First-principles data

| crystal | space group | case | theory | specific surface energy [J/m^2] |
|---|---|---|---|---|
| calcium acetylide (CaC2) | Cmcm | (001) face, 9.5 Å film | SevenNet-l3i5 (machine-learned potential) | 0.48 |
| TaNiSi(110) | F-43m | 7.9 Å film | DFT (PBEsol) | 2.08 |